{"compound": "Na2MoCl4", "space_group": "P4/mmm", "method": "r2SCAN+rVV10", "calculated bandgap energy [eV]": 1.93}
{"compound": "F4MnNi", "space_group": "C2/m", "method": "r2SCAN+U", "calculated bandgap energy [eV]": 2.93}
{"compound": "Pd3Pt4Cu4", "space_group": "R-3m", "method": "r²SCAN", "calculated bandgap energy [eV]": 0.00}
{"compound": "AlLi2NbO5", "space_group": "P4/nmm", "method": "r2SCAN+D4", "calculated bandgap energy [eV]": 4.05}
{"compound": "CdO4SbTl3", "space_group": "P-1", "method": "HSE06", "calculated bandgap energy [eV]": 1.44}
{"compound": "C4I8O4Os3", "space_group": "C2/m", "method": "r2SCAN+D3", "calculated bandgap energy [eV]": 0.00}
{"compound": "BaLu2O4", "space_group": "Fd-3m", "method": "r2SCANh", "calculated bandgap energy [eV]": 4.22}
{"compound": "thallic oxide (Tl2O3)", "space_group": "R-3m", "method": "r²SCAN", "calculated bandgap energy [eV]": 0.00, "expt.": "Tl2O3 (Ia-3): band gap = 1.4 eV"}
{"compound": "BaF7V", "space_group": "P312", "method": "r2SCAN+U", "calculated bandgap energy [eV]": 1.98}
{"compound": "AuBr3K", "space_group": "C2/m", "method": "HSE06", "calculated bandgap energy [eV]": 0.97}
{"compound": "NaNbF6", "space_group": "C2/m", "method": "r2SCAN+U", "calculated bandgap energy [eV]": 6.18}
{"compound": "Tl2MnSiSe4", "space_group": "I-42m", "method": "HSE06", "calculated bandgap energy [eV]": 1.19}